Computed values

crystal; symmetry; functional; calculated E_gap [eV]
orthorhombic PdO2F; C2221; HISS; 0.00